First-principles data

crystal  symmetry  system  method  remark  result
isolated slab with 6 metal-atom layers built from bulk P42/nmc HfO2 in the (101) orientation  -  indexed on a 3.6 × 3.6 × 5.2 Å cell, bare, doped with 1 Nb for Hf and 1 N for O per 45 Å² cell, dopants in the second cation layer  PBEsol on r2SCAN+rVV10 geometries  the same calculation in r2SCAN+rVV10 missed its lab check; the doped film is only metastable; the doped film is only metastable with the dopants in the middle  segregation energy from the film's middle (negative if favorable) -0.132 eV per Nb
bare TiN(100) slab  -  Mo(C6H6)2 adsorbed on a full inhibitor layer of acetylacetone (enol) (bound by Hacac → C5H7O2* + ½ H2; 3.4 per nm²), less one molecule per cell,, 1.78 nm² periodic slab model  transition-state theory on optB88-vdW//r2SCAN+rVV10  not checked against measurements; a structure isn't fully relaxed; its electronic state is in doubt; with estimated vibrations  Arrhenius Ea for molecular desorption at 250 °C 0.53 eV; log10 of the rate constant for non-dissociative desorption in s⁻¹ at 150 °C 10.1; log10 of the rate constant for non-dissociative desorption in s⁻¹ at 250 °C 11.3; log10 of the rate constant for non-dissociative desorption in s⁻¹ at 350 °C 12.1
m-HfO2(-111) fluorinated to 18.3 F atoms/nm²  -  one impact of a neutral 25 eV Ar atom, incident along the normal, aimed at a point 0.1 Å from the highest Hf atom, on a line that passes 0.54 Å from F 1.8 Å above the top and 0.10 Å from Hf at the top, slab at 0 K  r2SCAN molecular dynamics  not checked against measurements; one trajectory, not a mean  kinetic energy of the reflected argon atom 3.50 eV; percentage of initial kinetic energy retained by the reflected argon 14.0 %; exit angle of the scattered Ar from the surface normal 41 °; angle between the incoming and outgoing velocity vectors of the reflected argon 139 °
single Al interstitial in densified amorphous SiO2  -  in charge state +1, EF = (E_VBM + E_CBM)/2, averaged over the most favourable site per cell  r²SCAN  not checked against measurements; the glass is a bond-switching model  solution energy relative to bulk Al 0.61 eV; E_sol vs. isolated Al atom -2.98 eV
protolytic elimination of HF from MoOF4 + HI to form MoOF3I in the gas phase  -  -  PBE0-D3(BJ)//ωB97X-D3(BJ)  the same calculation in ωB97M-V missed its lab check on activation energies; part of the path wasn't followed, so the barrier may be higher  enthalpy of activation at 298 K (singlet pathway, from separated reactants) 49.0 kJ mol⁻¹
the aqueous conversion of [CrO2(O2)(OH)]⁻ (trigonal bipyramidal, singlet, ligand bound by 2 O) to [CrO3(HO2)]⁻ (tetrahedral, singlet, ligand bound by 1 O, protonated at O)  -  balanced by liquid water; ligand, in any protonation state: peroxide  ωB97M-V/SMD//B3LYP-D4 with 12 explicit outer waters and a learned potential's vibrations  not checked against measurements; unsure by about 10 kJ/mol  standard Gibbs energy change at 25 °C 4.0 kJ mol⁻¹
gaseous Sn(iPr)⁺  -  cation of: isopropyltin  ωB97M-V//ωB97X-D3(BJ)  -  2S+1 (ground state) 1
gaseous RhO2  -  -  ωB97M-V//PBE0-D3(BJ)  -  2S+1 of the ground state 2
Si(001)-(2×1):H at an in-plane strain of +3.0%  -  reaction SiCl2(g) + H* → SiHCl2* (insertion in a surface bond) at a surface Si atom, 2.51 nm² simulation cell  RPBE//r2SCAN+rVV10  not checked against measurements  transition-state energy relative to the adsorbed state 0.50 eV; apparent barrier referenced to separated reactants 0.71 eV; reverse barrier 1.81 eV; max(Ej − Ei) over all states i and later states j of the reaction path 0.71 eV
adsorbate-free (111) surface of CoSi2 with Si/Co/Si as its top three atomic layers  -  surface Si atom (bonded to 3 Co and 2 Si, and to N of the adsorbate; 0.1 Å above the adsorbate-free surface's top heavy atom; one of 2 alike) beside intact adsorbed Zr(NEtMe)4, θ = 0.91 nm⁻²  RPBE ΔSCF on r2SCAN+rVV10 geometries  its lab check passed, but had no case like this  Si 2p3/2 BE (vs. EF, one-point calibration to experiment) 99.48 eV; ΔEB(Si 2p3/2) relative to the substrate line -0.01 eV
MgO  -  substitutional phosphorus impurity at the oxygen site, spin magnetic moments of 1 and 0 μB in charge states +4 and +3, respectively  HSE  it has rearranged away from the named sites; one charge is never the lowest (negative U); an unsure charge correction  offset ΔQ of the potential energy curve minima for charge states +4 and +3 1.44 amu^½ Å; largest shift in atomic position between the relaxed +4 and +3 charge states 0.15 Å
clean W(110)  -  C atom (in C2H5Al; bonded to 3 H and C) of reacted AlEt3 (split into C2H5Al (on W) and 2 × C2H5 (on W)), θ = 0.88 nm⁻²  PBEsol ΔSCF on r2SCAN+rVV10 geometries  not checked against measurements; other products may be lower; the hole is probably overscreened in this small cell; a charge-transfer final state, so the main line may lie higher  core-level C 1s binding-energy shift (relative to C bonded to 3 H and C in gaseous AlEt3, after adding the adsorbate-free surface's work function) -0.35 eV
methylated a-SiO2 slab modeling SiOCH, bearing 2.8 Si-CH3 groups and 1.4 OH groups per nm²  -  reaction PhSH → SPh* + H* (by S-H scission, opening one of the surface's Si-O bonds; PhSH = benzenethiol), 1.45 nm² periodic slab model  r2SCAN+rVV10  this method missed its lab check on barriers; one patch of a glass that a learned potential made; the saddle may be that of another motion; the slab may have a lower form  ΔE‡ (from the adsorbed state) 2.21 eV; transition-state energy referenced to the reactants at infinite separation 1.41 eV
amorphous In-Ga-Zn oxide (In:Ga:Zn = 1:1:2)  -  O atom (bonded to 1 Ga and 2 Zn; 3.47 Å from the defect) at an O vacancy (charge 0; the missing O was bonded to 1 Ga and 2 Zn; nearest metals Ga at 1.5 Å, Zn at 1.6 Å, Zn at 2.0 Å, Zn at 3.5 Å and Zn at 3.6 Å)  LAK on r2SCAN geometries  such values missed their lab check; a learned potential made the glass  electric quadrupole coupling constant C_Q of the O-17 nucleus 4.70 MHz
amorphous multicomponent oxide with In, Ga and Zn cations in a mole ratio of 10:1:1  -  O atom (bonded to 3 In and 1 Zn; 2.82 Å from the defect) at an O vacancy (charge 0; the missing O was bonded to 2 In and 1 Zn; nearest metals In at 1.7 Å, In at 1.9 Å, Zn at 2.1 Å, In at 3.4 Å and In at 3.5 Å)  LAK on r2SCAN geometries  such values missed their lab check; a learned potential made the glass; it may ionize in a larger cell  electric quadrupole coupling constant C_Q of the O-17 nucleus 1.62 MHz
SiHCl3/wz-ZnO(10-10), hydroxylated (terminal OH: 3.0 nm⁻², bridging OH: 3.0 nm⁻², H2O: 3.0 nm⁻²)  -  intact molecule, surface coverage 0.75 nm^-2  ωB97M-V//r2SCAN+rVV10  not checked against measurements; at best metastable, as a reacted form is lower in r2SCAN+rVV10; a bond of the surface opens  Ead (negative values indicate attraction to the surface) -1.18 eV
LiTaO3  R3c, #161  LiNbO3-type, (01-12)[0-111] shear, other stress components relaxed  r²SCAN  -  Ta-O bond length (most elongated bond of this type) under a shear strain of 17.5% 2.348 Å; Ta-O bond length (most elongated bond of this type) under a shear strain of 19.2% 2.456 Å; Ta-O bond length (most elongated bond of this type) under a shear strain of 21% 2.706 Å
TaB  Cmcm, #63  -  r2SCAN + SOC  not checked against measurements  AFS (sum of spin-up and spin-down) 18.2 Å⁻²; average Fermi velocity 7.15 ×10⁵ m/s; DOS at EF 0.191 states/(eV atom)
gaseous Y(NHtBu)3  -  -  PBE0-D3(BJ)  -  molecular dipole moment 0.03 D; energy of the highest occupied molecular orbital -5.82 eV; calculated E_LUMO − E_HOMO 4.68 eV; vibrational zero-point energy 1078.5 kJ mol⁻¹; S⦵(298 K) 649 J/(mol K); harmonic ν̃ of the most intense IR band 1251 1/cm
O/Al(110) with 4.4 O atoms nm⁻² adsorbed on the originally clean surface  -  reaction H2O(g) → O(surface) + H2(g), in-plane supercell area: 0.90 nm2  RPBE//r2SCAN+rVV10  r2SCAN+rVV10 missed its lab check; a rebuilt layer, which a real surface needn't reach  mean ΔE_rxn from zero up to this coverage -1.58 eV
gas-phase dissociation HCOOMe⁺ → O2CH + CH3⁺  -  parent molecule: methyl formate  ωB97M-V//ωB97X-D3(BJ)  not checked against measurements  energy of dissociation at 0 K 2.95 eV
rutile TiO2 with 2 Ti replaced by Al and 1 oxygen vacancy in a supercell of 16 formula units  -  lowest-energy configuration found, (110) film epitaxially strained to RuO2, space group Cm  r2SCAN+rVV10  not checked against measurements; the rutile cell can't hold a distortion that may lower it; for one orientation of the dopants  ECN of Ti 5.2; largest deviation of Ti from its ideal lattice site 0.46 Å; largest deviation of O from its ideal lattice site 0.21 Å
SiO2 on 4H-SiC(1-100)  -  C atom (bonded to 3 Si at 1.78 to 1.79 Å; 0.0 Å from the defect's centre; 0.2 Å into the 4H-SiC from the interface) at a C dangling bond (backed by three Si) (charge -1; 0.2 Å into the 4H-SiC from the interface) in a stack  HSE06 ΔSCF  atoms' shifts narrowly missed their lab check; one small model of the interface  change in the same atom's C 1s binding energy on introducing the defect -2.51 eV
AlAs  -  substitutional hydrogen impurity at the arsenic site, charge state 0, off-center H resembling a vacancy-interstitial pair, defect density 1e20 cm⁻³  HSE06 (partly with r2SCAN force constants) + T-matrix and Boltzmann transport  the same calculation in r2SCAN missed its lab check  mean phonon-defect scattering rate τ⁻¹ at 0.5 THz from the mass perturbation VM alone 0.015 ns⁻¹; mean phonon-defect scattering rate τ⁻¹ at 1 THz from the mass perturbation VM alone 0.23 ns⁻¹; mean phonon-defect scattering rate τ⁻¹ at 1.5 THz from the mass perturbation VM alone 1.2 ns⁻¹; mean phonon-defect scattering rate τ⁻¹ at 2 THz from the mass perturbation VM alone 3.8 ns⁻¹; mean phonon-defect scattering rate τ⁻¹ at 3 THz from the mass perturbation VM alone 23 ns⁻¹; mean phonon-defect scattering rate τ⁻¹ at 4 THz from the mass perturbation VM alone 71 ns⁻¹